Calculated properties

With r2SCAN, we obtain for zinc tantalate (P321) a shortest Ta–O bond length of 1.89 Å and a shortest Zn–O bond length of 2.06 Å.
Calculations on K6AuI5 (C2/m) with r²SCAN+rVV10 yield a shortest K–Au bond length of 3.39 Å and a shortest K–I bond length of 3.47 Å.
With r2SCAN, we obtain for γ-magnesium hydride a shortest Mg–H bond length of 1.91 Å.
Calculations on Na<sub>3</sub>InP<sub>2</sub> (P2<sub>1</sub>/c) with r2SCAN yield a shortest In–P bond length of 2.59 Å and a shortest Na–P bond length of 2.80 Å.
With r2SCAN, we obtain for La<sub>4</sub>PdIn<sub>12</sub> (Im-3m) a shortest Pd–In bond length of 2.73 Å, a shortest In–In distance of 3.16 Å and a shortest La–In bond length of 3.39 Å.
With r2SCAN, we obtain for BaWN3 (C2) a shortest N–N distance of 1.33 Å, a shortest W–N bond length of 1.77 Å and a shortest Ba–N bond length of 2.72 Å.
With r2SCAN, we obtain for PrRhSn (P-62m) a shortest Rh–Sn bond length of 2.80 Å and a shortest Pr–Rh bond length of 3.08 Å.
Calculations on Hf<sub>2</sub>PtP (P2<sub>1</sub>/m) with r2SCAN yield a shortest Pt–P bond length of 2.52 Å, a shortest Hf–P bond length of 2.63 Å and a shortest Hf–Pt bond length of 2.70 Å.
Calculations on NbRu<sub>3</sub> (P6<sub>3</sub>/mmc) with r2SCAN yield a shortest Ru–Ru distance of 2.70 Å and a shortest Nb–Ru bond length of 2.71 Å.
Calculations on Li2BeI4 (I-42m) with r²SCAN+rVV10 yield a shortest Be–I bond length of 2.44 Å and a shortest Li–I bond length of 2.75 Å.
With r2SCAN, we obtain for SrMgAu (P-62m) a shortest Mg–Au bond length of 2.88 Å and a shortest Sr–Au bond length of 3.25 Å.
Calculations on C<sub>14</sub>H<sub>12</sub>N<sub>4</sub>O<sub>2</sub>S (P-1) with r²SCAN+rVV10 yield a shortest H–O bond length of 0.99 Å, a shortest H–N bond length of 1.03 Å, a shortest C–H bond length of 1.08 Å, a shortest C–O bond length of 1.24 Å, a shortest C–N bond length of 1.30 Å and a shortest N–N distance of 1.36 Å.